Calculated properties

BN in P-6m2, nanosheet, 2 monolayers; PW91; effective mass of electrons 0.51 m₀
Sn2SiGeO8 in Immm; DFT (PBEsol); effective mass of electrons 0.22 m₀
BaSr2Si6N2O12 in P-3; r2SCAN meta-GGA; effective mass of electrons 0.50 m₀
ordered AlP0.2As0.8 in Imm2; DFT-LDA (remark: doubtful); effective mass of electrons 0.32 m₀